Computed values

compound & system & functional & remark & result \\
\hline
the reaction Si2H6* + Cl* → SiH3SiH2* + HCl* on Rh(111) precovered with 4.0 Cl per nm² & 1.01 nm² cell & r2SCAN+rVV10//rev-vdW-DF2 & the same calculation in rev-vdW-DF2 missed its lab check on clean surfaces' barriers; an adsorbed state may be short-lived; a bond is so stretched that an adsorbate may be little more than its pieces; the path may rise further; only an estimate, as no saddle converged; the slab's lower magnetic state isn't used; further bonds break past the saddle; the top lies below the separated reactants or products & reverse E_a relative to isolated adsorbed products 2.62 eV \\
dissociation of adsorbed HF into adsorbed F and H on Mo(110) with 10.7 preadsorbed O atoms per nm² & 1.12 nm² surface supercell & rev-vdW-DF2 & this method missed its lab check on clean surfaces' barriers; the layer rearranges into a lower form than its reference; the layer has a lower arrangement that the search missed & reverse E_a relative to isolated adsorbed products 1.94 eV \\
elementary step Si2H6* → SiH3SiH2* + H* on Si-covered Ru(0001) with 11.8 preadsorbed Si atoms per nm² & 1.02 nm² surface supercell & RPBE//rev-vdW-DF2 & the surface itself rearranges; the layer rearranges into a lower form than its reference; the layer has a lower arrangement that the search missed & reverse E_a relative to isolated adsorbed products 1.71 eV \\
elementary step SiH3Cl* → SiH2Cl* + H* on the Si termination of tetragonal MoSi2(112) at 14.5 nm⁻² F precoverage & 1.24 nm² surface supercell & RPBE//rev-vdW-DF2 & the surface itself rearranges; the layer rearranges into a higher form than its reference, and a lower one may exist; the layer has a lower arrangement that the search missed; may include a further rebuilding of the surface & reverse E_a relative to isolated adsorbed products 1.28 eV \\
dissociation of adsorbed C2H2 into 2 adsorbed CH on Ir(111) at a Si precoverage of 16.5 nm⁻² & 1.03 nm² surface supercell & r2SCAN+rVV10//rev-vdW-DF2 & the same calculation in rev-vdW-DF2 missed its lab check on clean surfaces' barriers; the surface itself rearranges; the layer rearranges into a lower form than its reference; the layer has a lower arrangement that the search missed; the layer is metastable & reverse E_a relative to isolated adsorbed products 3.30 eV \\
the reaction AlH(CH3)2* → AlH(CH3)* + CH3* on Al/Ni-terminated NiAl(110) precovered with 12.8 Al per nm² & 0.94 nm² cell & r2SCAN+rVV10//rev-vdW-DF2 & the same calculation in rev-vdW-DF2 missed its lab check on clean surfaces' barriers; an adsorbed state may be short-lived; the surface itself rearranges & reverse E_a relative to isolated adsorbed products 0.31 eV \\
reaction Cu(acac)2* → Cu(acac)* + acac* on Al-terminated θ-CuAl2(001) precovered with 10.9 O per nm² & 1.83 nm² cell, acac: acetylacetonate & RPBE//rev-vdW-DF2 & the surface itself rearranges; a bond is so stretched that an adsorbate may be little more than its pieces; the layer rearranges into a higher form than its reference, and a lower one may exist; an adsorbed state may be short-lived; the layer has a lower arrangement that the search missed; counts from the reactant's rearranged layer; the top may be too high, as its layer is in a higher form than the reactant's; only an estimate, as no saddle converged; further bonds break past the saddle & reverse E_a relative to isolated adsorbed products 1.83 eV \\
reaction HCl* → Cl* + H* on Ni/Si-terminated NiSi(111) precovered with 3.5 Cl per nm² & 1.16 nm² surface supercell & RPBE//rev-vdW-DF2 & the layer rearranges into a higher form than its reference, and a lower one may exist & reverse E_a relative to isolated adsorbed products 1.15 eV \\
reaction Co(tmeda)Cl* → CoCl* + tmeda* on Co/Si-terminated CoSi(100) precovered with 15.4 Si per nm² & 1.56 nm² cell, tmeda: tetramethylethylenediamine & RPBE//rev-vdW-DF2 & the surface itself rearranges; the layer rearranges into a higher form than its reference, and a lower one may exist; an adsorbed state may be short-lived; the saddle has no imaginary mode on a rigid slab; the layer is metastable; a lower path, on which other bonds change too, may exist; DFT didn't follow the whole path; the saddle is mainly another motion than the bond's breaking & reverse E_a relative to isolated adsorbed products 0.41 eV \\
elementary step SiH2Cl2* → SiH2Cl* + Cl* on the Si-terminated (111) surface of CoSi2 at a preadsorbed Si coverage of 16.1 nm⁻² & 1.12 nm² surface supercell & RPBE//rev-vdW-DF2 & - & reverse E_a relative to isolated adsorbed products 1.65 eV; E_TS − E(gas-phase reactant) 1.17 eV \\